Compound & Space group & System & Theory & ²⁷Al C$_Q$ [MHz] & ∫(ρ↑ − ρ↓) dV over the atom's Voronoi cell [electrons] \\
\hline
wurtzite AlN & P63mc & Hf on Al's site next to Hf on Al's site, charge -1, spin 1/2, about Cs symmetry, nucleus: Al with 4 N at 1.86 to 1.90 Å, 3.14 Å from the atom with the most spin, mean of 2 alike & r2SCAN on HSE06 geometries & 1.15 & 0.003 \\
alpha-Al2O3 & R-3c & Ga on Al's site next to a vacancy of Al, charge -2, spin 1/2, about C1 symmetry, nucleus: Al with 6 O at 1.83 to 1.96 Å, 1.86 Å from the atom with the most spin & DD-PBE0 on HSE06 geometries & -1.82 & -0.008 \\